| compound | space group | case | method | remark | highest phonon wavenumber at q = 0 (without LO–TO splitting) [1/cm] |
|---|---|---|---|---|---|
| GaSc2N3 | Immm, no. 71 | P = 5 GPa | DFT-PBE | without LO-TO splitting | 596 |
| Al2CuTi | R3m, no. 160 | - | EAM (force field) | without LO-TO splitting | 292 |